DFT results

- Ni9InSn2 (P4/mmm, #123): PBEsol average DOS within approximately ±0.4 eV of the Fermi level 1.032 states/eV per atom, spin polarization near the Fermi level -7.40 %, max. atomic spin moment ms 0.104 μB
- Pb2Ge3HgTe6 (C2/m), on the lattice of Pb2Sn3HgTe6: r²SCAN average DOS within approximately ±0.4 eV of the Fermi level 0.360 states/eV per atom
- Ir4Cu5Al3 (P3m1, #156): HISS+SOC average DOS within approximately ±0.4 eV of the Fermi level 0.302 states/eV per atom
- TiTa2VS8 (P2/m, #10), at the lattice parameters of HfTa2VS8: HSE06+D3(BJ) average DOS within approximately ±0.4 eV of the Fermi level 0.215 states/eV per atom, spin polarization near the Fermi level -4.39 %, max. atomic spin moment ms 1.778 μB
- W2Fe3Sb (P63/mmc): r²SCAN average DOS within approximately ±0.4 eV of the Fermi level 0.584 states/eV per atom, spin polarization near the Fermi level -12.14 %, max. atomic spin moment ms 2.658 μB
- YPt5 (Cm): rVV10 average DOS within approximately ±0.4 eV of the Fermi level 0.840 states/eV per atom
- BiInSb2Te6 (C2, #5), ordered, space group C2, 58% unlike pairs: LDA average DOS within approximately ±0.4 eV of the Fermi level 0.451 states/eV per atom
- NiAu8In5 (Amm2, #38): SOGGA average DOS within approximately ±0.4 eV of the Fermi level 0.330 states/eV per atom
- La3Au3Al4Ga2 (Cm, #8), +1.8% shear deformation between [001] and [010]: PBEsol average DOS within approximately ±0.4 eV of the Fermi level 0.519 states/eV per atom, elastic strain energy 0.627 meV/atom, shear stress σs 0.504 GPa
- Fe3B (I-42m, #121), -1.5% (001) biaxial strain: HSE06 average DOS within approximately ±0.4 eV of the Fermi level 0.308 states/eV per atom, spin polarization near the Fermi level -26.72 %, max. atomic spin moment ms 2.816 μB
- IrCo3Ni (Imm2, #44), +1% (010) biaxial strain: PBEsol average DOS within approximately ±0.4 eV of the Fermi level 1.330 states/eV per atom, max. atomic spin moment ms 1.626 μB, elastic strain energy 2.382 meV/atom, average in-plane stress (σxx + σyy)/2 (tensile > 0) 3.442 GPa
- Ba2FeNbO6 (P4/mmm), P4/mmm order with 33% unlike pairs: r²SCAN average DOS within approximately ±0.4 eV of the Fermi level 0.141 states/eV per atom, spin polarization near the Fermi level -53.84 %, max. atomic spin moment ms 4.015 μB, energy relative to the ordered Fm-3m structure 33.81 meV/atom